Computed values

compound  method  shortest adsorbate-to-substrate O–Rh bond distance [Å]  shortest adsorbate-to-substrate P–Rh bond distance [Å]  O-P bond length of the adsorbed species [Å]  max. P-F bond length (adsorbate) [Å]
POF3/Rh(100) adsorption system  rev-vdW-DF2  2.04  2.47  1.76  1.67